First-principles data

Crystal; Space group; Case; Theory; Result
alpha-calcium pentafluoroaluminate; -; -; r2SCAN meta-GGA; "density 2.95 g/cm³; cohesive energy 5.46 eV/atom"
sodium ferrite; Fd-3m; transition: Néel; r²SCAN+U fit to orders; Curie-Weiss temperature by the fit to orders 7 K